When a Zn atom (bonded to 4 O; 3.33 Å from the defect) at an O vacancy holding one H (charge -1; as H on metal; the missing O was bonded to 1 Ga and 2 Zn; nearest metals Ga at 1.7 Å, Zn at 1.9 Å, Zn at 2.1 Å, Ga at 3.2 Å and Ga at 3.6 Å) in amorphous InGaZnO4 is calculated with DFT-r2SCAN (remark: such values missed their lab check; a learned potential made the glass; it may ionize in a larger cell; metals trap two of the electrons, and in HSE06 such forms are almost never as stable as charge +1), the ⁶⁷Zn C_Q is 31.2 MHz and the asymmetry parameter η of the electric field gradient tensor is 0.30.